bare rutile TiO2(110), ordered monolayer of the amine C6H7N (R-NH2 → RNH2*, R = phenyl), 5.23 molecules per nm², 2 per cell / rev-vdW-DF2 (remark: sensitive to the slab's thickness; not every molecule is bonded to the surface) / average number of molecule–surface bonds 0.5 per molecule / bond distance between the adsorbate N and the surface Ti 2.32 Å
Si(111) surface with each topmost Si atom bonded to one H atom, etch step (*Si)SiI3 + HI(g) → *SiH + SiI4(g) (HI breaking the last Si-Si back bond; once the site has reacted with 2 HI), 1.15 nm² surface cell / r²SCAN+rVV10 (remark: not checked against measurements; a better way to the gas may need less; may include the relief of strain in an etched pit; other bonds change too; the product probably lies well above its usual form) / E$_{des}$ of the gaseous product 0.53 eV
Sr+W co-substituted HfO$_2$ with the tetragonal P42/nmc structure (cation-site fractions: 6.25% Sr, 6.25% W), fully relaxed Hf$_{28}$Sr$_2$W$_2$O$_{64}$ supercell, one special quasi-random structure / DFT (LDA) (remark: the same calculation in r2SCAN+rVV10 missed its lab check; the tetragonal cell is distorted, and is tetragonal only on average) / ⟨ε^S⟩, static relative permittivity 28.0 / smallest principal component of the clamped static dielectric tensor 24.4 / ε$_2$^S (static, ε$_1$^S ≤ ε$_2$^S ≤ ε$_3$^S, principal values) 28.1 / highest principal component of the static clamped-strain permittivity 31.5
CO adsorbed on bare tetragonal W2N(001), of the β-Mo2N type, coverage 0.68 per nm², intact / vdW-DF2 (remark: the same calculation in r2SCAN+rVV10 missed its lab check; the surface is metastable, as it has a lower form) / binding energy to the surface (negative if bound) -1.72 eV